Simulation summary

| compound | symmetry | functional | result |
|---|---|---|---|
| Ag₂Mn₃O₈ | R3m | r2SCAN+U | density 5.40 g/cm³; energy above competing phases 82 meV/atom; states at Fermi level 0.04 per eV per atom |
| BaZn₅ | Cmcm | r2SCAN meta-GGA | density 6.54 g/cm³; energy above competing phases -49 meV/atom; cohesive energy 1.83 eV/atom; states at Fermi level 0.37 per eV per atom |
| Fe(OH)₂F | Cc | r2SCAN meta-GGA | largest altermagnetic splitting 0.17 eV; mean altermagnetic splitting 0.036 eV; lead of the best altermagnetic order over the best other 52.5 meV per magnetic atom |
| MoHg₂P₂S₂ | P3̄m1 | r2SCAN+rVV10 | net magnetic moment 0.00 μB per atom |
| BaMn(SeO₄)₂ | P321 | r2SCAN meta-GGA | theoretical least direct gap 2.60 eV |
| CsCrTe₂ | R3m | r2SCAN meta-GGA | volume 32.9 Å³ per atom |
| ordered Na₀.₈₇₅Li₀.₁₂₅ | P6̄m2 | r2SCAN meta-GGA | net magnetic moment 0.00 μB per atom |
| Rb₂SnO₂ | P2₁2₁2₁ | r2SCAN meta-GGA | density 4.38 g/cm³; energy above competing phases -14 meV/atom; cohesive energy 3.60 eV/atom |
| YTa₂C₂ | R3̄m | DFT (PBE) | formation energy -0.47 eV per atom |
| Li4CuFe3O8 | R-3m | r2SCAN+U | net magnetic moment 0.00 μB per atom |
| CaRuF₅ | C2/c | DFT (PBE) | volume 15.5 Å³ per atom |
| BaNiSb | P6₃/mmc | r2SCAN+rVV10 | volume 27.6 Å³ per atom |
| PtTa2S6 | C2/m | HSE06 hybrid DFT | theoretical band gap 0.00 eV |
| Na2H2S3O10F2 | P1 | DD-r2SCANH | excess of the least direct gap over the band gap by DD-r2SCANH 0.04 eV |
| BaRh₃B₂ | P6/mmm | r2SCAN meta-GGA | formation energy -0.48 eV per atom |
| ZnSO₄ | I4̄ | HSE06 hybrid DFT | net magnetic moment 0.00 μB per atom |